MgCaO2 in R-3m, +1% biaxial strain in the (11-20) plane by PBE → harmonic mean of the directional hole effective masses 0.897 m₀, energy relative to the unstrained structure 2.020 meV/atom, ⟨σ$_{∥}$⟩ (tension positive) 2.614 GPa
PbCdSSe in P3m1, +1% uniaxial strain along [11-20], other dimensions held by r2SCAN → avg. NN distance r$_{NN}$ 2.857 Å, shortest S–neighbor distance in the first coordination shell 2.750 Å, d$_{max}$ from S to its first coordination shell 3.077 Å
Sn$_{2}$Ge$_{2}$SeTe$_{3}$ in Cm, No. 8, -1.5% uniaxial strain along [001] by r2SCAN → length of lattice vector a 14.41 Å, lattice constant b 4.283 Å, cell length c 7.718 Å, density 6.016 g/cm3, avg. NN distance r$_{NN}$ 2.836 Å, shortest Ge–neighbor distance in the first coordination shell 2.825 Å
Pt3NiAl4 in R3, +0.5% biaxial strain in the (0001) plane by PBEsol → atomic volume 14.0 A^3/atom